Calculated properties

formula; symmetry; case; method; remark; electron work function [eV]
(110)-oriented Zr₂VN₂ surface; C2/m; 16.4 Å thick film; DFT (r2SCAN); -; 2.87
NiCu; I41/amd; (001) surface, 12.2 Å film; hybrid DFT (HSE06); doubtful; 4.16
ZrTi4Mn; C2/m; (110) surface, 7.8 Å film; hybrid DFT (HSE06); doubtful: the cells may differ in a second way, such as a distortion that only some of them made, so their differences needn't come from the stated change; 3.97
Ir2Ni5Ga; Fmmm; (110) surface, 6.3 Å film; DFT (PBEsol); -; 5.21
(0001)-oriented La₂Pd₆P surface; R3̄m; 22.6 Å thick film; HISS; -; 4.18
(100)-oriented AuCuIn surface; I4mm; 8.5 Å thick film; DFT (PBEsol); -; 4.34
MgCu3Zn2; -; (10-10) film, about 11 Å thick, with Ag for the outermost Cu; DFT (r2SCAN); -; 4.24
(112̄0)-oriented Y₃C₂ surface; P3̄m1; 5.4 Å thick film; DFT (PBEsol); -; 2.70
Ag₂In; -; slab cut parallel to the (101) plane, ~8 Å thick ({610} of the parent cubic lattice); BEEF-vdW; -; 4.42
Zr4CN3; P4/mmm; (110) surface, 9.2 Å film; DFT (r2SCAN); -; 2.28
PdHg; P213; (110) surface, 11.0 Å film; MS-PBEl; -; 4.46
(110)-oriented Mg₂Hf₂Ti surface; I4/mmm; 8.5 Å thick film; r2SCAN+SOC; -; 3.77
(101̄0)-oriented Mg₃PtAl₃Ge₂ surface; P6̄2m; 11.7 Å thick film; r2SCAN+SOC; -; 3.90
Mg3AuZn2; P4/mmm; (110) surface, 7.0 Å film; WC; doubtful: the cells may differ in a second way, such as a distortion that only some of them made, so their differences needn't come from the stated change; 4.17
La₂AuGe; -; slab cut parallel to the (110) plane, approximately 10 Å thick, indexed in the unit cell of the ordered structure; DFT (PBEsol); -; 2.88
(110)-oriented LuPo surface; Fm3̄m; 8.7 Å thick film; r2SCAN+SOC; -; 3.41
Ca2Zn3In; Cm; (010) surface, 6.8 Å film; r2SCAN+D3(BJ)-ATM; -; 3.68
Mg₂Rh; -; slab cut parallel to the (110) plane, ~11 Å thick, outermost Mg replaced by Ti; DFT (PBEsol); -; 4.36
(010)-oriented Mg₆InBi₅ surface; P1̄; 6.5 Å thick film; BEEF-vdW; -; 4.17
(101̄0)-oriented YbMgSn surface; P6̄2m; 13.0 Å thick film; DFT (PBEsol); -; 3.20
(112̄0)-oriented Ti₄C₂AsP surface; P6̄m2; 4.7 Å thick film; v2-sregTM; -; 4.14
CaNiAl; -; slab cut parallel to the (010) plane, approximately 8 Å thick, indexed in the unit cell of the ordered structure; HSEsol; -; 3.01
(100)-oriented Ta₄WC₅ surface; C2/m; 4.5 Å thick film; vdW-DF-cx; -; 4.21
(112̄0)-oriented YNi₄Ga₂Al surface; R3̄m; 10.0 Å thick film; DFT (LDA); -; 4.51